crystal	space group	case	functional	remark	result
NbAsS	Immm	+1.5% uniaxial strain along [001]	DFT (PBEsol)	-	density of states within about 0.2 eV of the Fermi level 0.737 states/eV per atom; energy relative to the unstrained cell 1.828 meV/atom; uniaxial stress, positive in tension 2.259 GPa
Al₃Co₂Ni	P4/mmm	-	rVV10	-	density of states within about 0.2 eV of the Fermi level 0.598 states/eV per atom
Zr₃Te₅Se	R3	-	rVV10	-	density of states within about 0.2 eV of the Fermi level 0.280 states/eV per atom; shear modulus (Hill average) 19.21 GPa; Young's modulus (Hill average) 47.24 GPa; elastic constant C11 73.94 GPa; elastic constant C12 16.13 GPa; elastic constant C13 13.08 GPa
Ge₄SSe₂Te	Cmmm	-	MN12-SX	-	computed smallest direct gap 0.991 eV
PdBaH₂	R3̄m	-	BEEF-vdW	-	elastic constant C13 17.69 GPa; elastic constant C33 33.47 GPa; elastic constant C44 2.96 GPa; Poisson's ratio (Hill average) 0.373; longitudinal speed of sound in a polycrystal 2.768 km/s; transverse speed of sound in a polycrystal 1.246 km/s
HfSi₂GeO₈	Cmm2	-	MACE-MPA-0 (machine-learned potential)	-	volume 9 Å³ per atom
AlNi₂	Fd3̄m	-	HSE06 hybrid DFT	-	density of states within about 0.2 eV of the Fermi level 0.589 states/eV per atom
CdFeRhSc	F4̄3m	-	HISS	-	volume 17 Å³ per atom
IrTi₂Si₂	P4/mbm	-	r2SCAN meta-GGA	-	lattice constant a 6.103 Å; lattice constant c 3.912 Å; density 7.843 g/cm³; mean distance to the nearest neighbour 2.461 Å
LaGa6Al	P4/mmm	-	HISS	doubtful: the k-mesh, or the interpolation on it, may be too coarse	density of states within about 0.2 eV of the Fermi level 0.338 states/eV per atom
InCr₂B₂	Cmmm	-	r2SCAN meta-GGA	-	volume 11 Å³ per atom
NbOBr₂I	C2/m	-	SevenNet-l3i5+D3(BJ) (machine-learned potential)	-	volume 28 Å³ per atom
In₃BP₂Sb₂	Cm	-	HSE06 hybrid DFT	-	formation energy 0.1 eV per atom
CuRuLa₄	Cmmm	-	vdW-DF	-	density of states within about 0.2 eV of the Fermi level 1.344 states/eV per atom
Zn₃Cd₂MgSe₆	Cm	-	MACE-MPA-0+D3(BJ) (machine-learned potential)	-	bulk modulus 53 GPa
AgSO₄	P1̄	-	PET-OMAD-S (machine-learned potential)	-	lowest optical phonon at the zone centre (negative if imaginary) 62.16 cm⁻¹
AuIn₃Sb₄	I4̄2m	-	r2SCAN meta-GGA	without LO-TO splitting	highest zone-center phonon 171 cm⁻¹
Cs2K3NaH4F2	C2	+0.5% biaxial strain in the (001) plane	r2SCAN+SOC	-	energy relative to the unstrained cell 0.110 meV/atom; mean in-plane stress, positive in tension 0.150 GPa
IrO₃	P6₃22	-	DFT (PBEsol)	-	volume 10 Å³ per atom
Al₃Ir₂Fe	P4/mmm	-	HISS	-	lowest optical phonon at the zone centre (negative if imaginary) 105.0 cm⁻¹
ZrWV4	F-43m	-	r2SCAN meta-GGA	-	density of states within about 0.2 eV of the Fermi level 1.477 states/eV per atom
TaLaO₄	I4₁/a	+3.6% biaxial strain in the (001) plane, other dimensions held	LAK	-	computed smallest direct gap 5.391 eV
NiSrGe₃	Fmm2	-	PBEsol+DMFT	-	largest lasting moment of a d shell in the paramagnet 0.004 μB; largest instantaneous moment of a d shell 0.968 μB; mass enhancement of the quasiparticles 1.073
Hf2VS2Se4	P3m1	-	rVV10	-	formation energy -1.1 eV per atom
Heusler Co₂MnSi	-	+0.5% biaxial strain in the (001) plane	r2SCAN meta-GGA	-	density 7.627 g/cm³; mean distance to the nearest neighbour 2.422 Å; shortest distance from Mn to its first shell of neighbours 2.422 Å; longest distance from Mn to its first shell of neighbours 2.422 Å; strain normal to the (001) plane -0.528 %
Hf2FeRh	P4/mmm	-	r2SCAN meta-GGA	-	formation energy -0.6 eV per atom
NaGeSb	P6₃mc	-1% biaxial strain in the (0001) plane	GW (G0W0@HSE06)	-	computed band gap 0.8 eV
Mg₂Cs₂AsSb	P4mm	-	N12	-	volume 33 Å³ per atom
NiTaGe₂	P4/mmm	-	mBEEF	-	density of states within about 0.2 eV of the Fermi level 0.871 states/eV per atom; mean Fermi velocity 3.378 10⁵ m/s
CuAuPtTi	I4̄m2	-	HSE06 hybrid DFT	-	density of states within about 0.2 eV of the Fermi level 0.324 states/eV per atom; mean Fermi velocity 2.748 10⁵ m/s
BiGa₃SeTe₅	Cm	on the lattice of BiSb3SeTe5	r2SCAN+rVV10	without LO-TO splitting	highest zone-center phonon 222 cm⁻¹
TaF₄	I4/mmm	-1% biaxial strain in the (001) plane	DFT-LDA	-	density of states within about 0.2 eV of the Fermi level 0.531 states/eV per atom; energy relative to the unstrained cell 3.973 meV/atom; mean in-plane stress, positive in tension -4.409 GPa